Simulation summary

CuYZn (#189), (10-10) slab, 12.2 Å film; vdW-DF2 (remark: doubtful); density of states within about 0.2 eV of the Fermi energy: 0.931 states/eV per atom
Br4Cs2I2Tc (#139), (100) slab, 15.5 Å film; HSE06; density of states within about 0.2 eV of the Fermi energy: 0.521 states/eV per atom
Al2CIn (#194); PBEsol; density of states within about 0.2 eV of the Fermi energy: 0.144 states/eV per atom; GH: 59.69 GPa; E_Hill: 150.8 GPa; stiffness matrix element C11: 253.8 GPa; stiffness matrix element C12: 73.19 GPa; stiffness matrix element C13: 19.80 GPa
CNY4 (#74), (110) slab, 7.5 Å film; LDA; density of states within about 0.2 eV of the Fermi energy: 0.918 states/eV per atom
InLa2Zn2 (#127), (100) slab, 7.2 Å film; HSE06; density of states within about 0.2 eV of the Fermi energy: 0.755 states/eV per atom
NiPdSn4 (#14), (001) slab, 10.2 Å film; r2SCAN; density of states within about 0.2 eV of the Fermi energy: 0.388 states/eV per atom
Sn2SrZn2 (#11); HSEsol; density of states within about 0.2 eV of the Fermi energy: 0.166 states/eV per atom
Ti8C2N3 (C2/m), (110) surface, 5.1 Å film; r2SCAN; density of states within about 0.2 eV of the Fermi energy: 1.041 states/eV per atom
PdCuZnAl (P4mm), (110) surface, 8.6 Å film; LDA; density of states within about 0.2 eV of the Fermi energy: 0.323 states/eV per atom
Co4Cu2Ni (#160), (11-20) slab, 6.1 Å film; r2SCAN; density of states within about 0.2 eV of the Fermi energy: 0.672 states/eV per atom; spin polarization near the Fermi level: -58.14 %; largest atomic spin magnetic moment: 2.119 μ_B
VRh5 (Cmmm), (010) surface, 11.2 Å film; v2-sregTM; density of states within about 0.2 eV of the Fermi energy: 0.996 states/eV per atom
AlCu2Ta (#123), (110) slab, 4.0 Å film; r2SCAN (remark: doubtful); density of states within about 0.2 eV of the Fermi energy: 0.640 states/eV per atom
In2Se (indium(I) selenide) (#194); PBEsol; density of states within about 0.2 eV of the Fermi energy: 0.338 states/eV per atom
Ag2AlSc2 (#65), (110) slab, 4.2 Å film; vdW-DF3-opt1; density of states within about 0.2 eV of the Fermi energy: 0.925 states/eV per atom
Ni4PtSc5 (#123), (101) slab, 9.3 Å film; PBEsol; density of states within about 0.2 eV of the Fermi energy: 0.741 states/eV per atom
Fe3Pt (R-3m), (0001) surface, 5.2 Å film; r2SCAN; density of states within about 0.2 eV of the Fermi energy: 0.629 states/eV per atom; spin polarization near the Fermi level: -49.31 %; largest atomic spin magnetic moment: 3.109 μ_B